First-principles data

| Compound | Symmetry | Case | Functional | Remark | Result | experiment |
|---|---|---|---|---|---|---|
| La2NaSSe3Tl | Pm, monoclinic | - | HSE06 | - | E_f -1.80 eV/atom | - |
| cubic O7V2Zr | Pa-3, cubic | - | r²SCAN+D3(BJ)-ATM | - | calculated widest DOS gap near the Fermi level EF 3.060 eV; calculated electronic gap between occupied and empty levels 3.060 eV | optical gap 2.05 eV (ceramic, 298 K, UV-vis absorption) |
| AsDyO4 | I41/amd, tetragonal | - | SOGGA | - | net magnetization 0.83 Bohr magnetons per atom | - |
| B2Fe | P63/mmc, hexagonal | (10-10) face, slab thickness = 4.8 Å | PBEsol+DMFT | - | calculated band-gap energy 0.00 eV | - |
| Cu4In2MgTi | P4/mmm, tetragonal | platinum on the copper site, 1 of 16 replaced | LDA | - | density of states within about 0.4 eV of the Fermi energy 0.358 states/eV per atom | - |
| CaIn7Pt2 | I4/mmm, tetragonal | neutral indium vacancy (5-fold site), 30-atom host supercell, chemical potentials taken from the elemental phases | vdW-DF-cx | doubtful: it includes the strain energy of another functional's geometry | E_f 1.37 eV | - |
| Fe2O3 | R-3c, rhombohedral | bromine on the oxygen site, 1 of 24 replaced | r²SCAN+rVV10 | doubtful | substitution energy E_sub 3.75 eV | - |
| AgAlCdTe3 | Cm, monoclinic | sodium on the cadmium site, 1 of 6 replaced | r2SCAN | - | substitution energy E_sub -0.21 eV | - |
| Y2RhZn6 | P-3m1 | - | SevenNet-0 (machine-learned potential) | - | E_f -0.45 eV/atom | - |
| ordered Hf0.875Ti0.125C | R-3m, rhombohedral | tungsten on the hafnium site (site 2 of 4), 1 of 21 replaced | SG4 | - | density of states within about 0.4 eV of the Fermi energy 0.180 states/eV per atom | - |
| ordered UO2Br0.25Cl0.75 | - | 2D sheet | HSE06 | doubtful | ionisation energy 7.48 eV | - |
| NaHg | Cmcm | (001) surface, 10.3 Å film | PET-OMat-S (machine-learned potential) | - | surface energy per unit area 0.25 J/m² | - |
| PdSbZr | Pnma, orthorhombic | (001) face, slab thickness = 4.0 Å | HSE06 | - | WF 3.87 eV | - |
| O3SZn4 | I-42m, tetragonal | selenium on the sulfur site, 1 of 4 replaced | HSE06 | - | calculated widest DOS gap near the Fermi level EF 2.149 eV; calculated electronic gap between occupied and empty levels 2.149 eV | - |
| ZrPd2Ag | P4/mmm | (110) surface, 7.3 Å film | PBEsol | - | calculated band-gap energy 0.00 eV | - |
| kesterite-type Cu2S4SnZn | - | sodium on the zinc site, 1 of 4 replaced | HSE06 | - | calculated widest DOS gap near the Fermi level EF 1.385 eV; calculated electronic gap between occupied and empty levels 0.000 eV | - |
| alpha-O6SrTa2 | - | sodium on the strontium site, 1 of 4 replaced | r²SCAN-L | - | total spin magnetic moment of the cell 1 μB; largest on-site spin moment 0.120 μB | - |
| Co2NiPd2 | I4mm, tetragonal | (110) face, slab thickness = 3.7 Å | r2SCAN | - | density of states within about 0.2 eV of the Fermi energy 0.796 states/eV per atom; spin polarization ratio near the Fermi energy -66.24 %; largest on-site spin moment 2.185 μB | - |
| ordered Cd0.5Hg0.5Se0.75Te0.25 | P1, triclinic | - | HSE06 | - | calculated widest DOS gap near the Fermi level EF 0.411 eV; calculated electronic gap between occupied and empty levels 0.411 eV | - |
| ordered W0.5Mo0.5S0.5Te1.5 | Cm, monoclinic | antimony on the tellurium site (site 1 of 3), 1 of 12 replaced | rVV10 | doubtful: it relaxed to a cell whose proportions differ from the given one's by over 8% | calculated widest DOS gap near the Fermi level EF 0.255 eV; calculated electronic gap between occupied and empty levels 0.000 eV | - |
| HfZr2NbN4 | P4/mmm | Bi substituting for Zr, 1 in 8 | TM | doubtful: it includes the strain energy of another functional's geometry | substitution energy E_sub 7.58 eV | - |
| Ba2O | P4/nmm, tetragonal | (100) face, slab thickness = 7.6 Å | r²SCAN+SOC | - | density of states within about 0.2 eV of the Fermi energy 1.028 states/eV per atom | - |
| FeIr2Pt | I-4m2, tetragonal | cobalt on the iron site, 1 of 8 replaced | r²SCAN+rVV10 | - | density of states within about 0.4 eV of the Fermi energy 0.777 states/eV per atom; spin polarization ratio near the Fermi energy -8.30 %; total spin magnetic moment of the cell 28.69 μB; largest on-site spin moment 3.366 μB | - |
| Ge2Lu2Mg | P4/mbm, tetragonal | (100) face, slab thickness = 14.1 Å | LDA | doubtful: it includes the strain energy of another functional's geometry | surface energy per unit area 1.61 J/m² | - |
| InGaPSb | P3m1 | (11-20) surface, 4.2 Å film | LDA | - | surface energy per unit area 0.37 J/m² | - |
| Al3AsGa4Sb6 | Cm, monoclinic | silicon on the gallium site (site 3 of 4), 1 of 12 replaced | SOGGA | doubtful: it includes the strain energy of another functional's geometry | substitution energy E_sub 1.04 eV | - |
| CoGeMn2 | P4/mmm, tetragonal | neutral cobalt vacancy, supercell size: 32 atoms | PBEsol+DMFT | - | largest long-lived d-shell local moment in the paramagnetic state 2.578 μB; highest instantaneous on-site magnetic moment of the d electrons 3.004 μB | - |
| LaOSn | P4/nmm, tetragonal | (100) face, slab thickness = 10.1 Å | LDA | - | WF 3.01 eV | - |
| B2O6RaSn | R-3, rhombohedral | - | r2SCAN | - | calculated widest DOS gap near the Fermi level EF 4.368 eV; calculated electronic gap between occupied and empty levels 4.368 eV | - |
| SrYAuSe3 | P21/m | (010) surface, 10.2 Å film | r2SCAN | - | surface energy per unit area 0.64 J/m² | - |
| LaPt4Si4Th | C2/m, monoclinic | neutral interstitial oxygen atom, 30-atom host supercell, chemical potentials taken from the elemental phases | r²SCAN+rVV10 | doubtful: it includes the strain energy of another functional's geometry | E_f -3.25 eV | - |
| InSe2Y | R-3m, rhombohedral | - | r2SCAN | - | cell parameter a 4.138 Å; cell length c 23.16 Å | - |